First-principles data

We ran DD-RSH-CAM on the Sc_Si defect in tetragonal O4SiZr in #141 (remark: this charge state isn't settled) and found that its nearest-neighbour Sc–O distance, charge state +3 is 1.89 angstrom, its Sc dopant offset from the lattice site at q = +3 is 1.73 angstrom, its nearest-neighbour Sc–O distance, charge state +2 is 1.88 angstrom, its Sc dopant offset from the lattice site at q = +2 is 1.42 angstrom, its nearest-neighbour Sc–O distance, charge state -1 is 1.89 angstrom and its Sc dopant offset from the lattice site at q = -1 is 0.00 angstrom. We ran DFT (r2SCAN) on the Sc_Ti defect in cubic O3SrTi in #221 and found that its nearest-neighbour Sc–O distance, charge state +1 is 1.98 angstrom and its Sc dopant offset from the lattice site at q = +1 is 0.05 angstrom.